Simulation summary

An O atom (bonded to 2 In and 1 Ga; to 2 In, 1 Ga and 1 Zn without the defect; 3.18 Å from the defect) at an O vacancy holding one H (charge +1; as H on metal; the missing O was bonded to 1 In and 3 Zn; nearest metals Zn at 1.9 Å, In at 1.9 Å, Zn at 2.0 Å, Zn at 3.1 Å and Zn at 3.2 Å) in low-density non-crystalline InGaZnO₄ (mass density 4.75 g/cm³) was studied in LAK on r²SCAN geometries (remark: such values missed their lab check; a learned potential made the glass), where its quadrupole coupling C_Q of ¹⁷O equals 4.27 MHz.